1. amorphous phase of In-Ga-Zn-O with 1:3:2 cation stoichiometry, Zn atom (neighbours O at 1.90, 1.94 and 2.06 Å; H at 1.62 Å; nearest metal Ga at 2.99 Å; 1.62 Å from the defect) at interstitial H (charge 0; as H on metal; nearest metals Zn at 1.6 Å, In at 2.2 Å, Ga at 2.5 Å, Ga at 3.1 Å and Ga at 3.2 Å): r2SCAN meta-GGA (remark: a learned potential made the glass; the structure isn't a minimum in HSE06; the isotropic part lacks core polarization; this form is never the stable one in HSE06) contact hyperfine coupling to the Zn-67 nucleus 19.5 MHz, principal ⁶⁷Zn hyperfine coupling constant of smallest magnitude 13.5 MHz, principal ⁶⁷Zn hyperfine coupling constant of intermediate magnitude 14.4 MHz, largest-magnitude ⁶⁷Zn A-tensor principal component 30.6 MHz